DFT results

Crystal; Space group; System; Functional; Remark; Result
ordered Hf0.5Zr0.5O2; Pc; tungsten–strontium complex (W_Hf–Sr_Hf), polar orthorhombic phase, Hf and Zr in alternate (001) planes, charge +1, spin 1/2, about C1 symmetry, nucleus: Sr with 8 O at 2.31 to 3.04 Å, part of the defect, 2.32 Å from the atom with the most spin; DD-PBE0 on HSE06 geometries; this charge is never the stable one; "quadrupole coupling eQVzz/h of ⁸⁷Sr 30.2 MHz; net spin on the atom (in its Voronoi cell) 0.021 electrons"
silicon (100) surface in the 2×1 reconstruction with one chlorine atom bonded to each dimer atom; -; "O atom (in CH2O; bonded to C, and to Si of the surface) of reacted HCHO (inserted into a surface Si-Si bond), coverage 0.85 per nm²"; HSE06 ΔSCF on r2SCAN+rVV10 geometries; "not checked against measurements; other products may be lower"; core-level O 1s binding-energy shift (relative to O bonded to C in gaseous HCHO) -2.08 eV
zinc-blende GaAs; F-43m; Ta on Ga's site, charge 0, spin 1, about Td symmetry, nucleus: Ta with 4 As at 2.52 Å, part of the defect and with the most spin; DFT-HSE06; "transition-metal guests' couplings missed their lab check; the orbital term is left out, and may be large; the isotropic part lacks core polarization; in a test radical the isotropic part was over 25% off the all-electron value"; axial ¹⁸¹Ta hyperfine coupling b (A∥ = a + 2b) 0.00 MHz
chlorinated monoclinic HfO2(-111) (2.3 terminal Cl nm⁻², 6.9 bridging Cl nm⁻²); -; recoil ejection of HfCl from the surface, kick along the outward normal to the group HfCl as a whole with ligands that it shared with its neighbours, which has 6 Hf-O, 1 Hf-Cl and 1 Cl-Hf bonds to the surface and whose Hf lies 2.88 Å below the highest atom, 1.31 nm² cell at 0 K, one trajectory after a recoil of 15.58 eV, the departing fragment being the kicked atoms with any ligands that hung on them, less any that have broken away; r2SCAN molecular dynamics; may be off, as the trajectory didn't conserve energy well; "magnetic moment within the departing fragment's atomic spheres (at 137.69 fs) 0.00 μB; magnetic moment within the departing fragment's atomic spheres (at 167.68 fs) 0.00 μB; magnetic moment within the departing fragment's atomic spheres (at 203.68 fs) 0.00 μB; magnetic moment within the departing fragment's atomic spheres (at 236.68 fs) 0.00 μB; magnetic moment within the departing fragment's atomic spheres (at 272.68 fs) 0.00 μB; magnetic moment within the departing fragment's atomic spheres (at 308.68 fs) 0.00 μB"
Hf; P63/mmc; F bound to a monovacancy, vacancies in equilibrium, under 1 bar of F2, if no compound forms; r2SCAN+rVV10 on rescaled r2SCAN geometries; "not checked against measurements; beyond the dilute limit, so only a formal value"; "log10 of the solubility in F atoms per host atom (100 °C) 24.5; log10 of the solubility in F atoms per host atom (400 °C) 12.2; log10 of the solubility in F atoms per host atom (800 °C) 6.5"
Si DB with Si_2O backbonding near the HfSiO4/Si(001) interface; -; 0.7 Å into the Si from interface 1, the upper (001) face of Si against HfSiO4, total charge +1, reaction: Si-H + H in a bond of the channel → bare Si + H2; DFT-r2SCAN; "one path at one site in one model; the reactants have a lower arrangement; only H's modes are counted; the same calculation in HSE06 missed its lab check"; "zero-point correction to the forward barrier (with hydrogen) -0.092 eV; zero-point correction to the forward barrier (with deuterium) -0.065 eV; zero-point correction to the reverse barrier (with hydrogen) -0.019 eV; zero-point correction to the reverse barrier (with deuterium) -0.013 eV; zero-point correction to the reaction energy (with hydrogen) -0.073 eV; zero-point correction to the reaction energy (with deuterium) -0.052 eV"
theta-Al2O3; -; vacancy–scandium complex (V_Al–Sc_Al), in the lowest form on its migration path; DFT-PBEsol; "a rival form or path lies close; not checked against measurements"; "relaxation volume (charge -3, Fermi level at the valence band top) 5.8 Å³; relaxation volume (charge -3, Fermi level at the conduction band bottom) -15.8 Å³"
Ga-site Mg near the a-Al2O3/a-InGaZnO4 interface; -; 0.2 Å into the amorphous InGaZnO4 from interface 2, at a site bonded to 5 O; HISS; "one site in one model; a metastable level in HSE06; involves a charge at which the stack's own anions bond to each other; the same calculation in HSE06 missed its lab check"; transition level above valence band of amorphous InGaZnO4 (+1/0) 2.53 eV